Simulation summary

Task: estimate the DFT-r2SCAN result for F_O in amorphous In-Ga oxide (In:Ga = 1:2) (original O-site coordination: 1 Ga + 2 In at 1.83, 2.06 and 2.15 Å, respectively) (remark: a learned potential made the glass; not checked against measurements; one site in one model; it settled at another place or with other bonds; includes a lasting rearrangement of the glass).
Answer: Fermi level, counted upwards from the conduction band minimum, at which the ion takes two electrons and parts into a neutral O vacancy and a distant ion (charge +1) 0.42 eV

Task: estimate the DFT-HSE06 result for Si on Ga's site with added H near the interface of Si3N4 on the polar faces of GaN (in the GaN, 5.9 Å away from interface 1 with Si3N4, gallium face (0001)) (remark: one site in one model; the passivant doesn't stay bonded at the defect; not checked against measurements).
Answer: dissociation energy for release of a free H atom, defect charge q = +1 in both initial and final states -0.02 eV, energy gain upon attaching an isolated hydrogen atom with the electron chemical potential at the VBM of GaN 2.79 eV and hydrogen binding energy referenced to the isolated atom (Fermi energy at the center of the GaN bandgap, positive if favorable) 1.18 eV

Task: estimate the RPBE result for B diffusion in bulk Mo (remark: the same calculation in r2SCAN missed its lab check).
Answer: energy of substitutional B relative to the lowest-energy B configuration there 0.39 eV and energy difference between interstitial B and the most stable state of B there 0.00 eV

Q: What does DFT (LDA) give for La/V co-doped tetragonal ZrO2 (P42/nmc) with 9.38% La and 9.38% V on the cation sites (zero external stress, random alloy modelled by one Zr26La3V3O64 SQS) (remark: the same calculation in r2SCAN+rVV10 missed its lab check; the polar phase is strongly distorted; the tetragonal cell is distorted, and is tetragonal only on average)?
A: The ΔE relative to the polar Pca2_1 phase is -54.4 meV per formula unit.

Task: estimate the DFT-HSE06 result for an As dangling bond (backed by one As, one Ga and one In) with added O near the interface of Al2O3 on As-terminated In0.5Ga0.5As(001) (distance from interface 1 0.9 Å, within In0.5Ga0.5As, upper (001) face ending in As and adjoining Al2O3) (remark: one site in one model; one charge is only metastable; a lower structure may be missing; the passivant also bonds to other atoms; this method missed its lab check).
Answer: ε(+1/0) − E_VBM, In0.5Ga0.5As -0.14 eV, ε(+1/-1) − E_VBM, In0.5Ga0.5As -0.54 eV and ε(0/-1) − E_VBM, In0.5Ga0.5As -0.94 eV

Task: estimate the DFT-HSE06 result for B_{Al}–Zr_{Al} in Al1 N1 (charge -1, spin 1, about Cs symmetry, nucleus: N with 4 Al at 1.87 to 1.91 Å, 3.74 Å from the atom with the most spin, mean of 2 alike) (remark: sensitive to the k-mesh).
Answer: ¹⁴N principal hyperfine coupling constant (smallest in magnitude) 9.66 MHz, ¹⁴N principal hyperfine coupling constant (middle by magnitude) 9.73 MHz, principal ¹⁴N hyperfine coupling constant of largest magnitude 11.9 MHz and part of the ¹⁴N hyperfine constant a_iso due to core-electron spin polarization -0.45 MHz

Task: estimate the r2SCAN+rVV10 on rescaled r2SCAN geometries result for Cl trapped at a vacancy of B in TaB2 (P6/mmm) (Cl next to 1 B, including the vacancy's formation, Cl taken from Cl2 gas, removed B referred to the pure element) (remark: not checked against measurements; the real crystal is probably full of vacancies, unlike this ideal one).
Answer: heat of solution without zero-point correction 8.01 eV and dissolution energy with r2SCAN zero-point correction 8.05 eV

Q: What does DFT-HSE06 give for N_{As}–Sn_{Ga} in As1 Ga1 (charge 0, spin 1/2, about C3v symmetry, nucleus: As with 3 Ga at 2.45 to 2.46 Å and 1 Sn at 2.67 Å, 4.31 Å from the atom with the most spin, mean of 3 alike)?
A: The quadrupole coupling constant e²qQ/h of ⁷⁵As is 48.4 MHz, the EFG asymmetry parameter η is 0.10, the local spin population from Voronoi analysis is 0.084 electrons, the s-orbital spin population in the atom's PAW sphere is 0.006 electrons, the p-orbital spin population in the atom's PAW sphere is 0.037 electrons and the d-projected spin magnetization within the atom's PAW sphere is 0.001 electrons.

Task: estimate the DFT-HSE06 result for an O atom (bonded to 1 P at 1.63 Å and 1 Si at 1.64 Å with an angle of 135°; bonded to the added P; 5.6 Å into the amorphous SiO2 from the other interface) at a Si dangling bond (backed by three O) with P in place of the Si (charge 0; 5.9 Å into the amorphous SiO2 from the interface) in a stack of nitrided SiO2 on Si(001) (remark: one small model of the interface).
Answer: IAO partial charge on O in the ground state -0.86 e

Q: What does DFT (LDA) give for ZrO2 (polar orthorhombic, No. 29) doped with La on 3.12% of cation sites and Cl on 1.56% of anion sites (fully relaxed, one Zr31LaO63Cl SQS, uniform shift-across (SA) switching path through Pbcm, O passing through the cation planes) (remark: the same calculation in r2SCAN+rVV10 missed its lab check; real films switch at far lower fields)?
A: The intrinsic coercive field from the maximum slope of the switching path, forward is 15.1 MV/cm and the backward intrinsic coercive field (maximum-slope estimate from the switching path) is 14.0 MV/cm.

Task: estimate the DFT-r2SCAN result for Ru at the coincidence interface of Rh(111) with Si-terminated 3C-SiC(111) (one solute atom per 0.75 nm², matched at 4:3 surface cells, rotated by 30°, SiC strained by 0.7% and 0.7%) (remark: this method missed its lab check; an idealized interface, with no sites tried inside the SiC; the conductor would break within itself first; includes a transfer of charge that parted faces wouldn't have).
Answer: Rice-Wang ΔW_sep per solute, solute retained on the cleaved SiC surface (< 0 embrittling) 0.09 eV and solute effect on work of separation, ΔW_sep per unit area, solute on the SiC cleavage surface 0.02 J m⁻²

Task: estimate the r2SCAN with half a core hole result for an O atom (neighbours Ga at 2.00 Å (which has 4 O), In at 2.15 Å (5 O), In at 2.24 Å (6 O), In at 2.39 Å (6 O); 2.19 Å from the defect) at an O vacancy (charge +2; the missing O was bonded to 1 In and 3 Ga; nearest metals Ga at 2.2 Å, Ga at 2.3 Å, Ga at 2.3 Å, In at 2.7 Å and Ga at 3.0 Å) in a-In-Ga-O (cation ratio In:Ga = 1:1) (remark: such values missed their lab check; a learned potential made the glass).
Answer: O K-edge XAS onset shift vs. the same atom in the defect-free structure 0.24 eV and change in oxygen K-edge X-ray absorption centroid energy from that of the same atom without the defect -0.01 eV